Computed values

Y<sub>2</sub>BiO<sub>2</sub> (103) (#139), outermost layer O, subsurface Y<sub>2</sub>Bi | r²SCAN | surface energy 0.84 J/m²
Ba2RhPdIn6 (Immm), (101) surface, ending in half a plane of Pd over 2 In | r²SCAN | surface energy 0.70 J/m²
Bi<sub>4</sub>MgO<sub>8</sub> (010) (#2), outermost layer half a plane of Bi, subsurface O | r²SCAN | surface energy 0.59 J/m²
Mg3WN4 (Pmn21), (010) surface, ending in Mg2N2 over MgWN | r²SCAN | surface energy 1.23 J/m²